According to DFT-PBEsol, the (0001) surface of Fe2Co2Al (R-3m) (12.3 Å film) has a work function φ of 4.2 eV.
At the vdW-DF-cx level, a (100)-oriented film of BaFeSi3 (approximately 8 Å thick, indexed in the ordered unit cell, with Ni on the outermost Fe sites) shows a work function φ of 3.1 eV.